Relaxed structures from a DFT study of Li on Al's site in YAl3N4 (Cm)

They can include metastable forms and reference structures, such as a clean host or a free molecule. Learned potentials proposed many of the starting structures, and made any amorphous part.

A periodic cell (Al53LiN72Y18, charge +1, atomic moments summing to 0.7 μB), relaxed in r2SCAN with forces of up to 0.18 eV/Å left:
144
Lattice="-6.4205 -3.2708 -10.0826 -5.9223 -11.4476 0.0128 -11.8446 6.5415 0.0256" pbc="T T T"
Y -18.139 -9.653 -9.81
Y -18.101 -6.694 -9.776
N -12.227 -3.224 -8.763
N -12.218 -13.102 -8.749
N -15.366 -10.017 -8.731
N -12.219 -9.802 -8.727
N -12.21 -6.533 -8.727
N -15.359 -6.335 -8.73
N -18.131 -4.96 -8.676
N -18.15 -1.677 -8.735
N -12.226 0.062 -8.717
N -18.143 1.621 -8.738
N -21.367 -8.182 -8.567
N -9.546 -8.178 -8.625
N -21.404 -4.892 -8.586
N -9.553 -4.919 -8.638
N -15.468 -3.223 -8.632
N -9.549 -1.684 -8.641
N -15.485 -0.008 -8.623
Li -15.884 -8.177 -8.117
Al -10.533 -13.058 -7.985
Al -10.53 -9.788 -7.992
Al -10.514 -6.545 -7.995
Al -16.352 -4.874 -7.994
Al -10.517 -3.282 -8.013
Al -16.445 -1.641 -7.988
Al -10.45 -0.033 -8.029
Al -16.456 1.604 -7.972
N -17.869 -8.179 -7.837
Al -13.733 -9.858 -7.661
Al -13.719 -6.488 -7.656
Al -7.789 -4.919 -7.652
Al -7.787 -1.663 -7.652
Al -19.684 -4.865 -7.619
Al -13.697 -3.253 -7.638
Al -19.634 -1.639 -7.625
Al -13.762 -0.032 -7.637
Al -19.817 -8.177 -7.41
N -7.674 -6.554 -6.65
N -7.678 -3.29 -6.659
N -13.602 -11.477 -6.648
N -17.318 -8.177 -6.556
N -13.699 -8.172 -6.637
N -19.618 -6.479 -6.588
N -13.586 -4.871 -6.627
N -19.5 -3.267 -6.615
N -13.576 -1.63 -6.634
N -13.706 1.575 -6.598
N -5.197 -1.637 -6.154
N -11.121 -9.799 -6.131
N -11.112 -6.552 -6.128
N -16.969 -4.903 -6.112
N -11.074 -3.28 -6.137
N -16.984 -1.634 -6.112
N -11.083 -0.004 -6.149
N -17.039 1.625 -6.127
Al -11.999 -11.438 -5.626
Al -12.04 -8.169 -5.606
Al -6.064 -6.559 -5.623
Al -18.018 -6.388 -5.599
Al -11.967 -4.906 -5.607
Al -17.881 -3.255 -5.596
Al -6.074 -3.279 -5.639
Al -11.958 -1.661 -5.613
Al -12.103 1.49 -5.611
Y -15.353 -8.146 -5.19
Y -9.188 -9.78 -5.047
Y -9.184 -6.53 -5.034
Y -15.03 -4.904 -4.973
Y -9.156 -3.29 -5.027
Y -15.052 -1.67 -4.998
Y -3.332 -1.613 -4.989
Y -9.152 -0.006 -5.036
Y -15.178 1.6 -4.952
N -9.009 1.736 -3.809
N -8.994 -11.407 -3.686
N -9 -8.157 -3.685
N -14.88 -6.632 -3.725
N -9.007 -1.647 -3.69
N -14.917 3.268 -3.673
N -12.207 -8.171 -3.557
N -6.306 -6.551 -3.575
N -18.141 -6.549 -3.61
N -9.023 -4.913 -3.648
N -18.135 -3.278 -3.558
N -14.851 -3.28 -3.606
N -6.323 -3.277 -3.594
N -12.224 -1.642 -3.56
N -14.896 -0.04 -3.647
N -6.34 0.018 -3.61
N -12.226 1.649 -3.624
N -12.232 -4.916 -3.545
Al -7.282 -8.184 -2.968
Al -7.283 -1.623 -2.977
Al -7.305 1.688 -3.014
Al -13.211 3.268 -2.961
Al -13.168 -6.573 -2.918
Al -19.134 -4.884 -2.937
Al -7.296 -4.915 -2.942
Al -13.141 -3.283 -2.857
Al -13.19 -0.026 -2.925
Al -10.478 -8.168 -2.554
Al -16.348 -6.551 -2.584
Al -4.562 -3.28 -2.578
Al -10.477 -1.638 -2.564
Al -4.568 0.017 -2.59
Al -10.429 1.669 -2.606
Al -10.494 -4.91 -2.522
Al -16.368 -3.278 -2.549
Al -16.384 -0.033 -2.534
N -10.348 -9.819 -1.589
N -16.196 -4.93 -1.585
N -4.421 -4.921 -1.606
N -4.435 -1.634 -1.621
N -10.341 0.038 -1.638
N -10.321 3.292 -1.601
N -10.409 -6.554 -1.494
N -10.413 -3.25 -1.5
N -16.228 -1.668 -1.543
N -7.83 -8.215 -1.131
N -7.861 -4.904 -1.084
N -7.835 -1.593 -1.138
N -13.741 -0.006 -1.055
N -1.908 -0.022 -1.112
N -7.858 1.661 -1.139
N -13.759 3.261 -1.09
N -13.637 -6.536 -0.991
N -13.613 -3.291 -0.938
Al -8.728 -9.832 -0.581
Al -8.714 -6.592 -0.563
Al -8.711 -3.216 -0.569
Al -2.815 -1.648 -0.592
Al -8.724 0.029 -0.608
Al -14.65 1.624 -0.551
Al -8.702 3.298 -0.568
Al -14.589 -4.913 -0.546
Al -14.608 -1.661 -0.516
Y -5.934 -8.171 0.006
Y -17.742 -4.922 0.002
Y -5.934 -4.898 0.008
Y -5.937 -1.624 0.002
Y -11.804 -0.062 0.005
Y -5.941 1.7 -0.027
Y -11.834 3.243 0.003

A periodic cell (Al53LiN72Y18, charge +2, atomic moments summing to 1.4 μB), relaxed in r2SCAN:
144
Lattice="-6.4205 -3.2708 -10.0826 -5.9223 -11.4476 0.0128 -11.8446 6.5415 0.0256" pbc="T T T"
Y -12.337 -14.713 -10.06
Y -12.424 -8.162 -10.063
Y -12.315 -1.551 -10.054
Y -18.059 -9.525 -9.766
N -15.941 -6.544 -8.969
N -16.689 -7.59 -8.941
N -12.053 -6.528 -8.766
N -18.189 -4.836 -8.777
N -12.187 -13.065 -8.729
N -15.211 -10.072 -8.685
N -12.107 -9.786 -8.73
N -12.171 -3.239 -8.737
N -18.077 -1.606 -8.709
N -12.114 0.132 -8.735
N -18.09 1.631 -8.706
N -21.393 -8.162 -8.607
N -9.44 -8.188 -8.607
N -21.365 -4.903 -8.586
N -9.461 -4.906 -8.606
N -15.436 -3.293 -8.588
N -9.499 -1.695 -8.607
N -15.406 0.001 -8.587
Al -10.338 -6.55 -8.083
Al -10.516 -13.025 -7.974
Al -10.437 -9.796 -7.975
Al -16.537 -4.763 -7.971
Al -10.465 -3.285 -7.986
Al -16.386 -1.621 -7.965
Al -10.379 -0.036 -8.002
Al -16.418 1.583 -7.958
Al -13.641 0.019 -7.654
Al -13.577 -9.898 -7.624
Li -15.812 -8.518 -7.562
Al -19.641 -4.863 -7.634
Al -7.716 -4.904 -7.612
Al -13.642 -3.266 -7.617
Al -7.735 -1.657 -7.62
Al -19.546 -1.63 -7.585
Al -19.919 -8.143 -7.452
Al -12.89 -6.556 -7.176
N -19.428 -6.55 -6.711
N -13.52 -1.6 -6.666
N -13.491 1.708 -6.73
N -13.48 -11.495 -6.595
N -13.505 -8.237 -6.598
N -7.634 -6.54 -6.613
N -13.468 -4.874 -6.577
N -19.459 -3.276 -6.614
N -7.577 -3.281 -6.639
N -11.205 -6.56 -6.152
N -10.997 -9.851 -6.083
N -16.981 -4.918 -6.134
N -11.002 -3.243 -6.094
N -5.057 -1.657 -6.11
N -16.963 -1.645 -6.098
N -11.027 0.016 -6.131
N -16.929 1.612 -6.089
N -16.952 -8.184 -5.923
Al -11.891 -11.487 -5.562
Al -17.818 -6.587 -5.598
Al -6.012 -6.553 -5.586
Al -17.854 -3.275 -5.574
Al -5.973 -3.285 -5.607
Al -11.913 -1.603 -5.618
Al -11.881 1.667 -5.585
Al -11.921 -8.314 -5.472
Al -11.91 -4.79 -5.477
Y -9.216 -6.546 -5.075
Y -9.076 -9.812 -4.99
Y -20.898 -6.528 -4.977
Y -15.04 -4.951 -5.026
Y -9.062 -3.267 -5.019
Y -15.021 -1.656 -5.032
Y -9.096 0.019 -5.04
Y -14.992 1.604 -5.018
Y -15 -8.156 -4.938
N -8.993 -11.457 -3.653
N -9.028 -8.135 -3.685
N -9.039 -4.944 -3.689
N -14.924 -3.302 -3.691
N -9.005 -1.619 -3.684
N -14.949 -0.02 -3.676
N -14.94 3.25 -3.681
N -6.33 -6.553 -3.579
N -14.862 -6.516 -3.584
N -18.181 -3.282 -3.569
N -6.351 -3.285 -3.588
N -12.288 -1.623 -3.597
N -6.309 -0.013 -3.559
N -8.973 1.622 -3.649
N -12.231 -8.199 -3.508
N -18.191 -6.537 -3.545
N -12.24 -4.908 -3.533
N -12.278 1.615 -3.545
Al -7.296 -8.178 -2.966
Al -7.304 -4.945 -2.976
Al -7.284 -1.627 -2.965
Al -19.124 -4.914 -2.901
Al -13.221 -3.27 -2.937
Al -13.242 -0.006 -2.939
Al -7.276 1.61 -2.9
Al -13.224 3.256 -2.93
Al -13.157 -6.541 -2.834
Al -16.407 -6.544 -2.559
Al -10.516 -4.932 -2.571
Al -16.405 -3.282 -2.569
Al -4.582 -3.287 -2.586
Al -10.537 -1.596 -2.639
Al -16.427 -0.012 -2.558
Al -4.558 -0.015 -2.566
Al -10.471 1.646 -2.571
Al -10.473 -8.182 -2.519
N -10.481 -3.24 -1.675
N -10.346 -9.834 -1.573
N -16.269 -4.92 -1.569
N -4.48 -4.919 -1.582
N -16.308 -1.656 -1.576
N -4.448 -1.654 -1.586
N -10.371 0.002 -1.594
N -10.307 3.285 -1.569
N -10.422 -6.553 -1.484
N -7.853 -8.215 -1.137
N -7.915 -4.911 -1.125
N -13.8 -3.269 -1.072
N -7.88 -1.648 -1.105
N -13.821 -0.011 -1.083
N -1.915 -0.022 -1.084
N -13.784 3.251 -1.07
N -7.832 1.622 -1.039
N -13.601 -6.504 -0.926
Al -8.802 -3.264 -0.844
Al -8.725 -9.841 -0.564
Al -14.649 -4.921 -0.58
Al -2.848 -4.913 -0.587
Al -14.702 -1.633 -0.558
Al -2.816 -1.645 -0.584
Al -8.753 0 -0.575
Al -8.721 -6.604 -0.544
Al -8.676 3.298 -0.53
Y -5.963 -8.155 0.013
Y -11.905 -3.2 0
Y -5.962 -1.615 0.012
Y -11.897 0.084 -0.027
Y -11.845 3.29 0.01

A periodic cell (Al26LiN36Y9, charge +2, net moment 2 μB), relaxed in HSE06 with forces of up to 0.11 eV/Å left:
72
Lattice="0 -9.8123 0 9.1326 0 5.0285 -8.6343 -4.9061 5.0669" pbc="T T T"
N 0.112 -8.258 1.221
N 0.109 -1.558 1.22
N 0.122 -4.907 1.373
Al 1.816 -8.188 2.008
Al 1.813 -1.625 2.007
Al 1.837 -4.906 2.095
Al -1.307 -8.179 2.449
Al -1.355 -4.908 2.475
Al -1.307 -1.637 2.451
Al 4.317 -9.815 2.695
N -1.25 -9.813 3.408
N 4.715 -4.907 3.402
N 4.586 -8.127 3.49
N -1.286 -6.557 3.503
N -1.288 -3.261 3.506
N 4.585 -1.69 3.493
N 1.248 -8.199 3.823
N 1.245 -1.611 3.821
N -4.582 -9.812 3.945
N 1.311 -4.905 3.958
N -4.515 -6.517 4.061
N -4.519 -3.295 4.06
Al 0.379 -9.812 4.38
Al 0.413 -6.575 4.43
Al 6.341 -4.908 4.425
Al 0.411 -3.238 4.43
Al -5.465 -11.45 4.485
Al -5.464 -8.174 4.486
Al 6.137 -7.905 4.527
Al -5.532 -4.908 4.484
Al 6.134 -1.913 4.532
Y 8.828 -9.813 4.866
Y -2.681 -9.811 5.043
Y 3.037 -11.501 5.118
Y -8.589 -11.431 5.056
Y -8.59 -8.194 5.054
Y 3.042 -8.126 5.118
Y 3.25 -4.907 5.075
Y -2.616 -6.397 5.257
Y -2.623 -3.411 5.257
N 3.374 -9.814 6.347
N 0.291 -12.878 6.37
N -2.572 -11.51 6.382
N 6.066 -8.18 6.446
N -2.572 -8.113 6.382
N 0.289 -6.747 6.37
N 6.067 -1.636 6.45
N -5.843 -11.446 6.495
N 0.12 -9.812 6.474
N -5.842 -8.178 6.495
N 3.438 -6.516 6.452
N -5.748 -4.907 6.522
N 6.066 -4.908 6.484
N 3.438 -3.298 6.451
Li -0.121 -4.906 6.855
Al -0.78 -11.438 7.072
Al 5.075 -9.813 7.095
Al -0.781 -8.186 7.073
Al 5.126 -6.514 7.193
Al 5.126 -3.3 7.194
N -2.213 -4.909 7.297
Al -4.117 -11.426 7.471
Al 1.924 -9.813 7.515
Al -4.116 -8.2 7.471
Al 1.909 -6.576 7.501
Al 1.911 -3.239 7.502
N 2.052 -11.438 8.498
N 2.053 -8.189 8.497
N -1.758 -4.9 8.467
N 1.913 -4.908 8.533
N -1.399 -11.443 8.972
N -1.4 -8.183 8.972

A periodic cell (Al26LiN36Y9, charge +1, net moment 1 μB), relaxed in HSE06 with forces of up to 0.36 eV/Å left:
72
Lattice="0 -9.8123 0 9.1326 0 5.0285 -8.6343 -4.9061 5.0669" pbc="T T T"
N 0.109 -8.258 1.221
N 0.108 -1.556 1.221
N 0.121 -4.907 1.372
Al 1.819 -8.199 2.009
Al 1.819 -1.61 2.008
Al 1.839 -4.905 2.088
Al -1.312 -8.183 2.443
Al -1.312 -1.636 2.443
Al -1.356 -4.91 2.476
Al 4.391 -9.812 2.661
N -1.244 -9.816 3.414
N 4.718 -4.908 3.4
N 4.566 -8.111 3.492
N -1.277 -6.556 3.501
N -1.278 -3.264 3.502
N 4.571 -1.706 3.487
N 1.246 -8.197 3.829
N 1.248 -1.609 3.829
N -4.586 -9.812 3.944
N 1.321 -4.903 3.953
N -4.499 -6.518 4.065
N -4.502 -3.292 4.062
Al 0.381 -9.811 4.391
Al 0.416 -6.568 4.438
Al 6.342 -4.907 4.428
Al 0.416 -3.241 4.439
Al -5.461 -11.457 4.485
Al -5.46 -8.166 4.485
Al 6.167 -8.015 4.469
Al -5.514 -4.906 4.495
Al 6.169 -1.802 4.469
Y -2.684 -9.814 5.045
Y 3.058 -11.497 5.109
Y -8.596 -11.436 5.057
Y -8.594 -8.189 5.056
Y 3.054 -8.127 5.114
Y 3.259 -4.907 5.075
Y -2.591 -6.394 5.277
Y -2.597 -3.42 5.274
N 0.279 -12.887 6.377
N -2.57 -11.503 6.387
N 3.375 -9.814 6.353
N 6.064 -8.183 6.447
N -2.569 -8.126 6.386
N 0.28 -6.74 6.376
N 6.066 -1.629 6.446
N -5.843 -11.444 6.491
N 0.123 -9.813 6.486
N -5.843 -8.178 6.49
N 3.432 -6.515 6.455
N -5.754 -4.905 6.528
N 6.066 -4.906 6.485
N 3.432 -3.297 6.451
Li -0.325 -4.908 6.945
Al -0.782 -11.443 7.084
Al 5.083 -9.812 7.09
Al -0.781 -8.183 7.084
Al 5.131 -6.525 7.186
N -2.313 -4.907 7.25
Al 5.13 -3.288 7.185
Al -4.114 -11.432 7.481
Al 1.925 -9.816 7.518
Al -4.114 -8.198 7.479
Al 1.896 -6.565 7.496
Al 1.897 -3.253 7.494
N 2.053 -11.446 8.497
N 2.054 -8.185 8.497
N -1.737 -4.898 8.51
N 1.948 -4.91 8.538
N -1.404 -11.458 8.975
N -1.402 -8.168 8.974
Y 0.207 -4.906 9.895

A periodic cell (Al26LiN36Y9), relaxed in HSE06 with forces of up to 0.13 eV/Å left:
72
Lattice="0 -9.8123 0 9.1326 0 5.0285 -8.6343 -4.9061 5.0669" pbc="T T T"
N 0.118 -8.258 1.231
N 0.117 -1.558 1.23
N 0.126 -4.907 1.381
Al 1.835 -8.209 2.017
Al 1.834 -1.603 2.016
Al 1.844 -4.905 2.095
Al -1.31 -8.179 2.447
Al -1.309 -1.641 2.448
Al -1.349 -4.91 2.496
Al 4.466 -9.816 2.635
N -1.225 -9.816 3.417
N 4.714 -4.909 3.419
N 4.556 -8.096 3.488
N -1.264 -6.555 3.511
N -1.263 -3.266 3.514
N 4.555 -1.725 3.49
N 1.26 -8.197 3.84
N 1.26 -1.61 3.84
N -4.59 -9.812 3.946
N 1.331 -4.904 3.963
N -4.499 -6.518 4.075
N -4.501 -3.292 4.074
Al 0.394 -9.811 4.4
Al 6.203 -8.077 4.404
Al 0.421 -6.571 4.448
Al 6.348 -4.906 4.433
Al 0.422 -3.239 4.449
Al 6.202 -1.736 4.404
Al -5.457 -11.461 4.492
Al -5.456 -8.162 4.492
Al -5.507 -4.906 4.508
Y -2.682 -9.811 5.033
Y 3.078 -11.494 5.113
Y -8.597 -11.438 5.067
Y -8.597 -8.189 5.066
Y 3.079 -8.128 5.113
Y 3.266 -4.905 5.092
Y -2.581 -6.396 5.33
Y -2.584 -3.412 5.329
N 0.285 -12.881 6.387
N -2.563 -11.465 6.401
N 3.382 -9.812 6.362
N -2.564 -8.159 6.4
N 0.286 -6.744 6.386
N -5.839 -11.44 6.496
N 0.141 -9.812 6.492
N -5.839 -8.183 6.495
N 6.073 -8.185 6.452
N 3.436 -6.516 6.467
N -5.749 -4.906 6.534
N 6.072 -4.906 6.498
N 3.435 -3.293 6.466
N 6.074 -1.628 6.455
Li -0.399 -4.905 6.966
Al -0.778 -11.433 7.098
Al 5.096 -9.812 7.089
Al -0.779 -8.19 7.097
N -2.344 -4.911 7.138
Al 5.142 -6.532 7.195
Al 5.141 -3.279 7.194
Al -4.106 -11.426 7.494
Al 1.932 -9.814 7.524
Al -4.107 -8.204 7.493
Al 1.894 -6.564 7.5
Al 1.894 -3.253 7.5
N 2.054 -11.445 8.507
N 2.055 -8.184 8.507
N 1.948 -4.91 8.545
N -1.799 -4.906 8.595
N -1.395 -11.45 8.978
N -1.395 -8.173 8.977
Y 0.203 -4.906 9.898

A periodic cell (Al26LiN36Y9, charge -2), relaxed in HSE06 with forces of up to 0.23 eV/Å left:
72
Lattice="0 -9.8123 0 9.1326 0 5.0285 -8.6343 -4.9061 5.0669" pbc="T T T"
N 0.13 -8.197 1.297
N 0.161 -4.906 1.321
N 0.13 -1.617 1.297
Al 1.837 -8.2 2.052
Al 1.859 -4.906 2.083
Al 1.837 -1.611 2.052
Al -1.328 -8.178 2.444
Al -1.327 -1.636 2.443
Al -1.305 -4.907 2.457
N -1.216 -9.813 3.446
N -1.179 -6.54 3.424
N 4.702 -4.909 3.437
N -1.18 -3.273 3.424
N 4.665 -8.16 3.467
N 4.664 -1.657 3.469
N 1.298 -8.2 3.895
N 1.319 -4.904 3.946
N 1.298 -1.608 3.894
N -4.622 -9.811 3.988
N -4.606 -6.545 3.992
N -4.602 -3.268 3.993
N 7.082 -9.811 4.149
Al 0.405 -9.811 4.445
Al 6.328 -4.906 4.449
Al -5.503 -11.457 4.487
Al -5.505 -8.168 4.488
Al 6.292 -8.189 4.492
Al 0.424 -6.566 4.477
Al -5.501 -4.906 4.496
Al 0.424 -3.244 4.475
Al 6.292 -1.622 4.494
Y 3.171 -11.459 5.059
Y -2.695 -9.816 5.071
Y 3.173 -8.169 5.057
Y -2.651 -6.531 5.085
Y 3.232 -4.909 5.059
Y -2.646 -3.291 5.089
N 0.237 -12.891 6.401
N -2.564 -11.441 6.419
N 3.365 -9.814 6.388
N -2.565 -8.19 6.418
N 0.235 -6.732 6.403
N 3.391 -6.541 6.392
N -2.716 -4.912 6.351
N 3.393 -3.275 6.393
N -5.818 -11.45 6.52
N 0.117 -9.812 6.51
N -5.818 -8.175 6.521
N -5.851 -4.906 6.52
N 6.048 -4.907 6.511
N 6.014 -8.157 6.563
N 6.015 -1.655 6.562
Al -0.822 -11.458 7.112
Al 5.071 -9.812 7.141
Al -0.823 -8.167 7.112
Li -0.87 -4.916 7.125
Al 5.077 -6.541 7.156
Al 5.079 -3.272 7.157
Al -4.045 -11.458 7.521
Al 1.883 -9.815 7.502
Al -4.045 -8.171 7.522
Al 1.858 -6.554 7.454
Al -4.064 -4.909 7.528
Al 1.858 -3.263 7.453
N 2.02 -11.448 8.495
N 2.018 -8.182 8.495
N 2.024 -4.909 8.451
N -1.423 -11.451 9.014
N -1.425 -8.172 9.015
Y 0.442 -4.91 9.998
Y 0.506 -11.457 10.084
Y 0.504 -8.168 10.083

A periodic cell (Al26LiN36Y9, charge -1, net moment 1 μB), relaxed in HSE06 with forces of up to 0.22 eV/Å left:
72
Lattice="0 -9.8123 0 9.1326 0 5.0285 -8.6343 -4.9061 5.0669" pbc="T T T"
N 0.121 -8.219 1.272
N 0.15 -4.908 1.34
N 0.122 -1.597 1.272
Al 1.835 -8.203 2.037
Al 1.836 -1.609 2.037
Al 1.856 -4.906 2.083
Al -1.324 -8.181 2.447
Al -1.323 -1.643 2.447
Al 4.53 -9.817 2.522
Al -1.323 -4.912 2.46
N -1.224 -9.818 3.433
N -1.206 -6.548 3.444
N 4.708 -4.91 3.426
N -1.206 -3.277 3.445
N 4.618 -8.137 3.478
N 4.618 -1.684 3.479
N 1.275 -8.2 3.868
N 1.321 -4.904 3.946
N 1.275 -1.609 3.868
N -4.614 -9.812 3.972
N 6.966 -9.812 4.039
N -4.574 -6.533 4.016
N -4.571 -3.279 4.015
Al 0.395 -9.811 4.426
Al 6.333 -4.906 4.44
Al -5.491 -11.457 4.49
Al -5.491 -8.168 4.49
Al 6.232 -8.119 4.486
Al 0.423 -6.567 4.463
Al -5.51 -4.906 4.493
Al 0.423 -3.244 4.462
Al 6.232 -1.692 4.484
Y 3.124 -11.467 5.076
Y -2.693 -9.813 5.056
Y 3.124 -8.16 5.077
Y -2.635 -6.5 5.144
Y 3.243 -4.908 5.062
Y -2.632 -3.314 5.145
N 0.255 -12.888 6.395
N -2.566 -11.447 6.413
N 3.369 -9.815 6.382
N -2.565 -8.178 6.412
N 0.255 -6.736 6.395
N 3.406 -6.533 6.415
N 3.408 -3.283 6.414
N -5.827 -11.449 6.509
N 0.123 -9.812 6.504
N -5.827 -8.175 6.509
N 6.032 -8.165 6.526
N -5.82 -4.906 6.518
N 6.054 -4.908 6.501
N 6.034 -1.648 6.528
N -2.597 -4.908 6.575
Li -0.674 -4.909 7.046
Al -0.809 -11.449 7.103
Al 5.074 -9.813 7.126
Al -0.809 -8.175 7.101
Al 5.098 -6.537 7.166
Al 5.099 -3.278 7.165
Al -4.07 -11.448 7.511
Al 1.896 -9.817 7.51
Al -4.07 -8.184 7.51
Al 1.872 -6.564 7.465
Al 1.872 -3.258 7.463
N 2.031 -11.451 8.496
N 2.031 -8.184 8.498
N 1.999 -4.911 8.479
N -1.418 -11.454 9.001
N -1.419 -8.168 8.999
Y 0.396 -4.908 9.973
Y 0.518 -11.445 10.082
Y 0.516 -8.183 10.082

A periodic cell (Al26LiN36Y9, charge +2, net moment 2 μB), relaxed in DD-RSH-CAM with forces of up to 0.11 eV/Å left:
72
Lattice="0 -9.8123 0 9.1326 0 5.0285 -8.6343 -4.9061 5.0669" pbc="T T T"
N 0.112 -8.254 1.222
N 0.109 -1.562 1.222
N 0.121 -4.907 1.371
Al 1.813 -8.186 2.011
Al 1.811 -1.626 2.009
Al 1.832 -4.906 2.095
Al -1.306 -8.18 2.448
Al -1.306 -1.637 2.449
Al -1.35 -4.909 2.477
Al 4.318 -9.815 2.702
N -1.246 -9.814 3.405
N 4.717 -4.907 3.402
N 4.586 -8.125 3.491
N -1.28 -6.559 3.505
N -1.282 -3.261 3.508
N 4.586 -1.692 3.494
N 1.251 -8.2 3.824
N 1.249 -1.61 3.823
N -4.582 -9.812 3.946
N 1.309 -4.905 3.957
N -4.517 -6.517 4.058
N -4.521 -3.294 4.057
Al 0.38 -9.811 4.372
Al 0.415 -6.578 4.431
Al 6.34 -4.908 4.419
Al 0.414 -3.234 4.431
Al -5.467 -11.449 4.486
Al -5.466 -8.175 4.486
Al 6.136 -7.905 4.523
Al -5.531 -4.907 4.481
Al 6.134 -1.913 4.529
Y 8.843 -0.002 4.87
Y -2.679 -9.811 5.04
Y 3.041 -11.499 5.119
Y -8.59 -11.429 5.055
Y -8.591 -8.195 5.053
Y 3.045 -8.128 5.119
Y 3.249 -4.907 5.072
Y -2.618 -6.41 5.248
Y -2.624 -3.399 5.247
N 0.293 -12.874 6.371
N -2.574 -11.509 6.379
N 3.371 -9.814 6.351
N 6.064 -8.18 6.444
N -2.574 -8.114 6.379
N 0.291 -6.75 6.372
N 3.435 -6.516 6.449
N 3.436 -3.299 6.448
N 6.065 -1.636 6.449
N -5.843 -11.447 6.5
N 0.116 -9.812 6.479
N -5.842 -8.178 6.5
N -5.744 -4.907 6.527
N 6.065 -4.908 6.492
Li -0.127 -4.906 6.849
Al -0.783 -11.436 7.069
Al 5.071 -9.813 7.095
Al -0.783 -8.187 7.07
Al 5.12 -6.512 7.189
Al 5.12 -3.302 7.189
N -2.219 -4.908 7.314
Al -4.115 -11.425 7.472
Al 1.929 -9.813 7.52
Al -4.115 -8.201 7.472
Al 1.913 -6.579 7.5
Al 1.915 -3.237 7.5
N 2.055 -11.439 8.5
N 2.056 -8.188 8.499
N -1.767 -4.899 8.48
N 1.918 -4.908 8.531
N -1.401 -11.442 8.972
N -1.402 -8.183 8.973

A periodic cell (Al26LiN36Y9, charge +1, net moment 1 μB), relaxed in DD-RSH-CAM with forces of up to 0.34 eV/Å left:
72
Lattice="0 -9.8123 0 9.1326 0 5.0285 -8.6343 -4.9061 5.0669" pbc="T T T"
N 0.11 -8.256 1.223
N 0.108 -1.559 1.223
N 0.12 -4.907 1.369
Al 1.817 -8.197 2.013
Al 1.817 -1.612 2.012
Al 1.834 -4.905 2.088
Al -1.311 -8.185 2.441
Al -1.311 -1.636 2.441
Al -1.353 -4.91 2.475
Al 4.392 -9.813 2.667
N -1.24 -9.817 3.414
N 4.719 -4.908 3.399
N 4.57 -8.11 3.491
N -1.27 -6.557 3.501
N -1.271 -3.264 3.502
N 4.574 -1.707 3.487
N 1.248 -8.198 3.833
N 1.249 -1.609 3.832
N -4.585 -9.811 3.943
N 1.319 -4.903 3.953
N -4.502 -6.518 4.062
N -4.505 -3.291 4.06
Al 0.381 -9.811 4.387
Al 0.417 -6.57 4.44
Al 6.341 -4.906 4.423
Al 0.417 -3.239 4.44
Al -5.464 -11.456 4.483
Al -5.462 -8.167 4.483
Al 6.17 -8.016 4.464
Al -5.513 -4.906 4.496
Al 6.171 -1.8 4.465
Y -2.684 -9.814 5.043
Y 3.063 -11.496 5.107
Y -8.599 -11.437 5.055
Y -8.597 -8.189 5.055
Y 3.06 -8.128 5.112
Y 3.256 -4.907 5.071
Y -2.592 -6.396 5.267
Y -2.597 -3.418 5.264
N 0.279 -12.885 6.378
N -2.571 -11.505 6.383
N 3.372 -9.814 6.353
N 6.061 -8.182 6.447
N -2.571 -8.123 6.383
N 0.279 -6.741 6.378
N 3.429 -6.515 6.45
N 3.429 -3.297 6.447
N 6.063 -1.631 6.446
N -5.843 -11.443 6.494
N 0.119 -9.813 6.49
N -5.843 -8.179 6.493
N -5.754 -4.905 6.535
N 6.064 -4.906 6.489
Li -0.33 -4.907 6.952
Al -0.785 -11.442 7.084
Al 5.079 -9.812 7.088
Al -0.784 -8.184 7.083
Al 5.124 -6.524 7.182
Al 5.123 -3.289 7.181
N -2.314 -4.907 7.267
Al -4.112 -11.432 7.481
Al 1.928 -9.816 7.52
Al -4.111 -8.199 7.479
Al 1.9 -6.568 7.494
Al 1.9 -3.251 7.492
N 2.054 -11.446 8.498
N 2.055 -8.186 8.498
N -1.736 -4.898 8.525
N 1.954 -4.91 8.536
N -1.406 -11.456 8.974
N -1.405 -8.168 8.974
Y 0.22 -4.906 9.897

A periodic cell (Al26LiN36Y9), relaxed in DD-RSH-CAM with forces of up to 0.14 eV/Å left:
72
Lattice="0 -9.8123 0 9.1326 0 5.0285 -8.6343 -4.9061 5.0669" pbc="T T T"
N 0.117 -8.256 1.233
N 0.116 -1.56 1.232
N 0.124 -4.907 1.378
Al 1.832 -8.208 2.02
Al 1.831 -1.603 2.02
Al 1.839 -4.905 2.095
Al -1.309 -8.18 2.448
Al -1.307 -1.641 2.448
Al -1.345 -4.91 2.497
Al 4.47 -9.816 2.636
N -1.222 -9.817 3.419
N 4.716 -4.909 3.42
N 4.559 -8.095 3.488
N -1.258 -6.555 3.512
N -1.257 -3.267 3.514
N 4.558 -1.726 3.49
N 1.262 -8.197 3.843
N 1.262 -1.609 3.842
N -4.59 -9.812 3.948
N 1.33 -4.904 3.963
N -4.502 -6.519 4.073
N -4.504 -3.291 4.073
Al 0.394 -9.811 4.396
Al 6.202 -8.077 4.399
Al 0.422 -6.573 4.449
Al 6.347 -4.906 4.43
Al 0.423 -3.237 4.449
Al 6.202 -1.736 4.399
Al -5.459 -11.46 4.492
Al -5.458 -8.162 4.492
Al -5.507 -4.906 4.508
Y -2.682 -9.811 5.032
Y 3.083 -11.493 5.111
Y -8.598 -11.438 5.067
Y -8.598 -8.188 5.066
Y 3.083 -8.13 5.111
Y 3.265 -4.906 5.09
Y -2.582 -6.399 5.327
Y -2.584 -3.409 5.325
N 0.286 -12.878 6.388
N -2.564 -11.465 6.399
N 3.38 -9.812 6.363
N -2.565 -8.159 6.399
N 0.287 -6.747 6.387
N -5.84 -11.44 6.5
N 0.139 -9.811 6.496
N -5.84 -8.184 6.499
N 6.07 -8.185 6.455
N 3.433 -6.518 6.463
N -5.751 -4.906 6.54
N 6.071 -4.906 6.503
N 3.433 -3.293 6.462
N 6.071 -1.627 6.457
Li -0.406 -4.904 6.965
Al -0.78 -11.432 7.097
Al 5.092 -9.812 7.089
Al -0.781 -8.191 7.095
N -2.348 -4.911 7.136
Al 5.136 -6.531 7.192
Al 5.135 -3.28 7.192
Al -4.103 -11.425 7.496
Al 1.936 -9.815 7.527
Al -4.103 -8.205 7.495
Al 1.898 -6.567 7.499
Al 1.898 -3.251 7.499
N 2.056 -11.445 8.509
N 2.057 -8.185 8.509
N 1.952 -4.91 8.542
N -1.801 -4.906 8.595
N -1.396 -11.45 8.977
N -1.396 -8.173 8.976
Y 0.214 -4.906 9.9
